Task: estimate the r2SCAN+rVV10 result for a bilayer of α-In2Se3-type Ga2Te3 (fourfold side down) in AbBcA BaAcB stacking (stacking notation starts at the bottom, capitals mark anions) (remark: rough, as the gap is nearly or fully closed; a layer's own planes slip at some shifts, so it may keep its form only by symmetry).
Answer: perpendicular distance between facing atomic planes of neighbouring layers 3.462 Å, ω<sub>shear</sub> (rigid layers) 10.7 1/cm and rigid-layer breathing mode frequency 19.0 1/cm